DFT results

Within r²SCAN, As on C's site next to Mg on C's site in C [Fd-3m] (charge +1) (remark: such values missed their lab check; one k-point can split like atoms by about 0.3 eV) is found to have an initial-state contribution to the C 1s XPS binding-energy shift from the pristine crystal, averaged over 3 atoms 1.8 Å from the defect centre of -0.24 eV, an initial-state C 1s BE shift vs. pristine bulk (3-atom average, 2.6 Å from defect center, 3rd highest value of 3 site types there) of 0.21 eV, an initial-state C 1s core-level binding-energy shift relative to the perfect crystal, averaged over 2 atoms 2.6 Å from the defect center (2nd highest value among 3 site types at that distance) of 0.61 eV, a C 1s EB(defective) − EB(pristine), initial state only, 3-atom average for the highest-valued of 3 kinds of site at 2.6 Å from the defect centre of 1.70 eV, an initial-state contribution to the C 1s XPS binding-energy shift from the pristine crystal, averaged over 3 atoms 3.0 Å from the defect centre of 1.52 eV and an initial-state contribution to the C 1s XPS binding-energy shift from the pristine crystal, averaged over 2 atoms 4.4 Å from the defect centre of 0.87 eV. Sc substituting for Si complexed with a C self-interstitial in 4H-SiC (4H, q = -1, Si site with 4 C at 1.88–1.89 Å and C site with 4 Si at 1.89 Å) was studied in r²SCAN (remark: such values missed their lab check), where its defect-induced change in the 1s binding energy of one carbon atom 2.9 Å from the center of the defect (initial-state model, relative to the perfect crystal) equals -1.73 eV, its initial-state contribution to the C 1s XPS binding-energy shift from the pristine crystal, averaged over 2 atoms 3.2 Å from the defect centre equals -0.32 eV, its initial-state contribution to the Si 2p XPS binding-energy shift from the pristine crystal, averaged over 2 atoms 3.5 Å from the defect centre equals -0.60 eV, its initial-state contribution to the Si 2p XPS binding-energy shift from the pristine crystal, averaged over 2 atoms 3.6 Å from the defect centre equals -0.53 eV, its defect-induced change in the 1s binding energy of one carbon atom 3.7 Å from the center of the defect (initial-state model, relative to the perfect crystal) equals 0.04 eV and its defect-induced change in the 2p binding energy of one silicon atom 3.9 Å from the center of the defect (initial-state model, relative to the perfect crystal) equals -0.66 eV.